Compound; Space group; System; Functional; Result
ordered YPt5Al0.5Ga1.5; #38; -; r2SCAN; energy of formation -0.95 eV per atom
KEuSiS4; P21/m; neutral S vacancy (site 1 of 3), 28-atom cell; PBEsol; "density of states within about 0.4 eV of the Fermi level 1.216 states/eV per atom; spin polarisation near the Fermi level 95.93 %; net spin moment of the cell 26 μB; largest spin moment on one atom 6.580 μB"